First-principles data

Q: What does r²SCAN give for the (110) surface of Th4Ru3 (I-43d)?
A: The surface energy is 1.15 J/m².

Task: estimate the r2SCAN+rVV10 result for the (120) facet of Cd5In6Al4S20 (I-4, No. 82).
Answer: surface energy 0.75 J/m²

Task: estimate the r2SCAN+rVV10 result for the (0001) facet of GaSiSe (R-3m, No. 166).
Answer: surface energy 0.13 J/m²

Task: estimate the r²SCAN result for the (001) facet of Ba7Hf4Nb2O18N (I4/mmm, No. 139).
Answer: surface energy 0.56 J/m²

Q: What does LDA give for the (001) facet of Pt5Si4 (P21/m, No. 11)?
A: The surface energy is 1.69 J/m².

Q: What does r²SCAN give for the (110) surface of Zr15WN16 (Cmmm) (remark: perhaps lowered by a distortion)?
A: The surface energy is 1.50 J/m².

Q: What does r²SCAN give for the (111) facet of ZrTaC (F-43m, No. 216)?
A: The surface energy is 2.31 J/m².

Task: estimate the r²SCAN result for the (321) facet of KNi2P4 (I4/mmm, No. 139) (NSP calculation).
Answer: surface energy 0.66 J/m²

Task: estimate the r²SCAN result for the (01-18) facet of Nd2Ni2S (R-3m, No. 166).
Answer: surface energy 1.15 J/m²

Q: What does r2SCAN+U give for the (201) surface of Ba2Nd2Fe4O11 (Cmmm)?
A: The surface energy is 1.25 J/m².

Q: What does r2SCAN+rVV10 give for the (0001) facet of InZr3S6 (R-3, No. 148)?
A: The surface energy is 0.14 J/m².

Q: What does r²SCAN give for the (210) facet of MoCoGe (F-43m, No. 216)?
A: The surface energy is 1.94 J/m².

Q: What does r²SCAN give for the (010) facet of SrCa2SnTe4 (Pmm2, No. 25)?
A: The surface energy is 0.27 J/m².

Q: What does r²SCAN give for the (100) facet of weberite-type Ag2Te2O7?
A: The surface energy is 0.79 J/m².

Task: estimate the r2SCAN+rVV10 result for the (120) facet of realgar (arsenic(II) sulfide).
Answer: surface energy 0.19 J/m²

Q: What does r²SCAN give for the (11-22) surface of LaAlN2 (P3121)?
A: The surface energy is 1.81 J/m².

Task: estimate the r²SCAN result for the (110) facet of PrRu2B2 (Fddd, No. 70).
Answer: surface energy 1.89 J/m²

Task: estimate the r²SCAN result for the (10-11) facet of Zr5Sn3O (P63/mcm, No. 193).
Answer: surface energy 1.52 J/m²

Task: estimate the r2SCAN+rVV10 result for the (101) facet of tantalum(V) oxybromide (C2/m, No. 12).
Answer: surface energy 0.15 J/m²

Task: estimate the r2SCAN+U+rVV10 result for the (01-1) facet of Cu4O4N (P-1, No. 2).
Answer: surface energy 1.11 J/m²

Task: estimate the r²SCAN result for the (301) facet of CuBO2 (I-42d, No. 122) (remark: may be polar).
Answer: surface energy 0.59 J/m²

Q: What does r²SCAN give for the (100) surface of MgZnAlO2(BO3) (P2/m) (remark: may be polar)?
A: The surface energy is 1.79 J/m².

Task: estimate the r²SCAN result for the (0001) facet of SrInGe4N7 (P63mc, No. 186) (remark: may be polar).
Answer: surface energy 1.56 J/m²

Task: estimate the r²SCAN result for the (001) facet of CaPaSb2 (P4/mmm, No. 123).
Answer: surface energy 0.64 J/m²